Simulation summary

formula  case  theory  remark  Δ(2γ_int) per solute atom in the Rice-Wang model, solute on the SiC fracture surface (negative = embrittling) [eV]  W$_{sep}$(segregated) − W$_{sep}$(clean) per unit area, solute on the SiC fracture surface [J m-2]
W at the Rh(111)‖3C-SiC(111) coincidence interface, SiC being Si-terminated  one solute atom per 0.75 nm², matched at 4:3 surface cells, rotated by 30°, SiC strained by 0.7% and 0.7%  r2SCAN meta-GGA  this method missed its lab check; an idealized interface, with no sites tried inside the SiC; the conductor would break within itself first; includes a transfer of charge that parted faces wouldn't have  3.50  0.75